Calculated properties

When the band of the antisymmetric deformation of CH3 bonded to Si (18 modes per cell) on amorphous SiO2 with surface trimethylsilyloxy (2.1 nm⁻²) and OH (2.1 nm⁻²) species (1.5 nm² supercell) is calculated with r2SCAN+rVV10 (remark: such values missed their lab check in r2SCAN+rVV10; one small patch, and a learned potential made the glass), the intensity-weighted ⟨ν̃_harm⟩ is 1448 cm⁻¹ and the harmonic frequency of the deuterated isotopologue (D replacing H) is 1045 cm⁻¹.
When the band of the Ge-Si stretch of SiH3 bonded to Ge (mixed with the motion of the slab's own bonds; one mode per cell) at the reacting site before the step SiH3* → SiH* + H2(g) (at two bonded surface atoms (Ge-SiH3 and Ge-H)) on Si(110) covered with hydrogen except at the reacting site (1.3 nm² supercell) is calculated with r2SCAN+rVV10, the ν̃_harm is 342 cm⁻¹ and the harmonic frequency of the deuterated isotopologue (D replacing H) is 330 cm⁻¹.